Task: estimate the OFR2 result for PtTaSSe3 in P3m1, #156.
Answer: N(E) within ~0.4 eV of EF 0.326 states/eV per atom

Task: estimate the HSEsol result for a neutral Mg vacancy defect (14-fold site) in SnAg5Mg6 in C2/m, #12 (24-atom cell).
Answer: N(E) within ~0.4 eV of EF 0.265 states/eV per atom

Task: estimate the rMS-RPBEl result for O substituting for C (next to 6 V) in VTaCSi in P-3m1 (1 in 8).
Answer: N(E) within ~0.4 eV of EF 0.476 states/eV per atom

Task: estimate the r²SCAN result for Ga at the Ge position (next to 4 Co, 1 Pd and 4 Pt) in Co2PtPdGe2 in P4mm, #99 (1 in 8).
Answer: N(E) within ~0.4 eV of EF 0.498 states/eV per atom, spin polarization P close to the Fermi level -60.95 %, total magnetization of the cell 8.207 μB and largest local magnetic moment (spin contribution) 1.430 μB

Task: estimate the PBEsol result for Al at the Fe position in Pt4Fe in R-3m, #166 (1 in 7).
Answer: N(E) within ~0.4 eV of EF 1.089 states/eV per atom, spin polarization P close to the Fermi level -1.84 %, total magnetization of the cell 20.27 μB and largest local magnetic moment (spin contribution) 2.867 μB

Task: estimate the HISS result for neutral H in an interstitial position in In3Te in R-3m, #166 (28-atom cell).
Answer: N(E) within ~0.4 eV of EF 0.334 states/eV per atom

Task: estimate the r²SCAN result for AlPd4 in P2_13, #198.
Answer: N(E) within ~0.4 eV of EF 0.612 states/eV per atom

Task: estimate the HSE06 result for a neutral Pt vacancy defect (site 1 of 3) in Pt3TiSi6 in P3m1, #156 (30-atom cell).
Answer: N(E) within ~0.4 eV of EF 0.307 states/eV per atom